Calculated properties

Compound & Space group & System & Method & E$_{form}$ [eV] \\
\hline
Sc$_9$Tl$_7$O$_{24}$ & P$\bar{1}$, No. 2 & V$_{\mathrm{O}}^{0}$ center, O-rich growth conditions & r²SCAN & 2.01 \\
Na3Al3Sb4 & I-43d & neutral Al vacancy, Al-rich & r2SCAN+rVV10 & 0.98 \\
AlK$_4$Se$_3$ & C2/m, No. 12 & V$_{\mathrm{Se}}^{0}$ center, Se-rich growth conditions & r2SCAN+rVV10 & 4.16 \\
GdNi3 & R-3m & neutral Ni vacancy, Ni-rich & r²SCAN & 1.16 \\
Ga$_3$AgMg$_6$ & P2$_1$/m, No. 11 & V$_{\mathrm{Ga}}^{0}$ center, Ga-rich growth conditions & r²SCAN & 0.32 \\
Ru$_2$Y$_5$Sb & I4/mcm, No. 140 & V$_{\mathrm{Sb}}^{0}$ center, Sb-rich growth conditions & r²SCAN & 3.15 \\
Sn$_8$Pd$_4$Ni$_4$Zr$_7$Sc & Imm2, No. 44 & V$_{\mathrm{Sn}}^{0}$ center, Sn-rich growth conditions & r²SCAN & 3.94 \\
Zr$_2$O$_9$As$_2$ & C2/m, No. 12 & V$_{\mathrm{O}}^{0}$ center, O-rich growth conditions & r²SCAN & 2.32 \\
ScNaSe$_2$ & R$\bar{3}$m, No. 166 & V$_{\mathrm{Sc}}^{0}$ center, Sc-rich growth conditions & r²SCAN & 8.19 \\
Be$_2$BO$_3$F & R$\bar{3}$c, No. 167 & V$_{\mathrm{O}}^{0}$ center, O-rich growth conditions & r²SCAN & 7.37 \\
Zn2GeTe4 & I-4 & neutral Zn vacancy, Zn-rich & r2SCAN+rVV10 & 2.03 \\
HgCu$_2$SiTe$_3$Se & Cm, No. 8 & V$_{\mathrm{Cu}}^{0}$ center, Cu-rich growth conditions & r2SCAN+rVV10 & -0.03 \\
Re$_4$TiN$_3$ & P$\bar{6}$m2, No. 187 & V$_{\mathrm{N}}^{0}$ center, N-rich growth conditions & r²SCAN & 0.12 \\
ordered Hf$_{0.25}$Ti$_{0.75}$N & Pm$\bar{3}$m, No. 221 & V$_{\mathrm{N}}^{0}$ center, N-rich growth conditions & r²SCAN & 2.80 \\
NiZnGeO$_4$ & P4$_1$22, No. 91 & V$_{\mathrm{O}}^{0}$ center, O-rich growth conditions & r2SCAN+U & 5.01 \\
ordered Mg$_{0.5}$Cd$_{0.5}$Te & Cmmm, No. 65 & V$_{\mathrm{Cd}}^{0}$ center, Cd-rich growth conditions & r²SCAN & 3.25 \\